Computed values

compound & system & functional & remark & initial-state ΔBE(O 1s) vs. the O mean in the defect-free film [eV] & initial-state O 1s core-level binding energy shift relative to the same atom in the defect-free structure [eV] \\
\hline
low-density amorphous structure of InGaZnO$_4$ at 5.53 grams per cubic centimetre & O atom (bonded to 1 In, 1 Ga and 1 Zn; 2.38 Å from the defect) at an O vacancy holding one H (charge +1; as H on metal; the missing O was bonded to 3 In and 1 Ga; nearest metals Ga at 1.9 Å, In at 2.3 Å, In at 2.4 Å, In at 2.5 Å and In at 3.0 Å) & r²SCAN & not checked against measurements; a learned potential made the glass; without the cell's charged background, about 0.2 eV higher per unit of positive charge; with the core hole its sign may differ & -0.03 & 0.36 \\